{"compound": "CuBa2F6", "space_group": "Cmce, no. 64", "system": "neutral fluorine vacancy (VF) (5-fold site), cell size N_atoms = 36", "method": "DFT-r2SCAN", "total magnetization of the cell [μB]": 3, "highest spin moment of any atom [μB]": 0.732}
{"compound": "Co6MgP4", "space_group": "P-6m2, no. 187", "system": "chlorine-for-phosphorus substitution (ClP) (9-fold site), 1 in every 12 substituted", "method": "DFT (LDA)", "remark": "doubtful: it includes the strain energy of another functional's geometry", "substitution energy [eV]": 4.46}
{"compound": "La3GeSe2", "space_group": "Immm, no. 71", "system": "neutral selenium self-interstitial (Se_i), 30-site supercell, all Δμ = 0 relative to the elemental phases", "method": "DFT-r2SCAN", "defect formation enthalpy ΔHf [eV]": 0.43}
{"compound": "SrZrCu10", "space_group": "Pmmm", "system": "neutral H interstitial, 24-atom cell, from the pure elements", "method": "PET-OMAD-S (machine-learned potential)", "defect formation enthalpy ΔHf [eV]": -0.38}
{"compound": "ScMnRh2", "space_group": "Fm-3m", "system": "(110) surface, 8.7 Å film", "method": "DFT-PBEsol", "work function [eV]": 4.27}
{"compound": "Au5Sn2Sb2", "space_group": "C2/m", "system": "(010) surface, 6.7 Å film", "method": "DFT-HSE06", "calculated band gap [eV]": 0.00}
{"compound": "TiCrCN", "space_group": "P-1, no. 2", "system": "neutral carbon-on-nitrogen antisite (CN), 32-site supercell, all Δμ = 0 relative to the elemental phases", "method": "MACE-MPA-0 (machine-learned potential)", "remark": "doubtful", "defect formation enthalpy ΔHf [eV]": 1.35}
{"compound": "Hg2Cd3MgTe6", "space_group": "P1, no. 1", "system": "indium-for-mercury substitution (InHg) (site 1 of 2), 1 in every 4 substituted", "method": "DFT-HSE06", "calculated widest gap in the density of states around EF [eV]": 0.770, "calculated energy separation between the highest filled and lowest empty states [eV]": 0.000}
{"compound": "(11-20) KGeO6I surface", "space_group": "P312, no. 149", "system": "5.0 Å slab", "method": "DFT (LDA)", "ionization potential [eV]": 6.29}
{"compound": "Cu2GeS2Se", "space_group": "Imm2", "system": "(010) surface, 16.8 Å film", "method": "DFT-PBEsol", "surface formation energy [J/m2]": 0.43}
{"compound": "hexagonal chromium heminitride", "method": "DFT-r2SCAN", "DOS within ~0.4 eV of EF [states/eV per atom]": 1.022}
{"compound": "Al4Ni2Co3Ru3", "space_group": "P2/m, no. 10", "method": "DFT-r2SCAN", "DOS within ~0.4 eV of EF [states/eV per atom]": 0.833, "electron spin polarization in an energy window around EF [%]": -19.15, "highest spin moment of any atom [μB]": 1.478}
{"compound": "In3B3P5As", "space_group": "P3m1, no. 156", "system": "silicon-for-boron substitution (SiB) (next to 3 As and 1 P), 1 in every 9 substituted", "method": "DFT-HSE06", "DOS within ~0.4 eV of EF [states/eV per atom]": 0.061}
{"compound": "RuIr3Co", "space_group": "C2/m", "method": "vdW-DF2", "calculated band gap [eV]": 0.00}
{"compound": "(11-20) Ti4C2SSe surface", "space_group": "P-6m2, no. 187", "system": "6.4 Å slab", "method": "DFT (LDA)", "work function [eV]": 4.28}
{"compound": "Y5Rh2Pt", "space_group": "Fmmm", "method": "rev-vdW-DF2", "DOS within ~0.4 eV of EF [states/eV per atom]": 0.842}